Simulation summary

formula	space group	case	theory	result
ScHSSe	#36	+2% biaxial strain parallel to (010)	PET-MAD-S 1.6+D3(BJ) (machine-learned potential)	E(ε) − E(0) 5.548 meV/atom; mean in-plane stress (negative in compression) 2.017 GPa
C6H6N4O2	P-1	-3% biaxial strain in the (001) plane	r2SCAN+D3(BJ)	E(ε) − E(0) 1.612 meV/atom; mean in-plane stress (negative in compression) -0.988 GPa
ordered Hg0.2Mg0.4Zn0.4Se0.2Te0.8	#8	+2% biaxial strain parallel to (010)	PET-OMAD-S (machine-learned potential)	E(ε) − E(0) 5.427 meV/atom; mean in-plane stress (negative in compression) 1.431 GPa
MnGa2Al6	#189	uniaxial [0001] strain of -2%	MACE-MPA-0 (machine-learned potential)	E(ε) − E(0) 0.916 meV/atom; uniaxial tensile stress (negative in compression) -0.970 GPa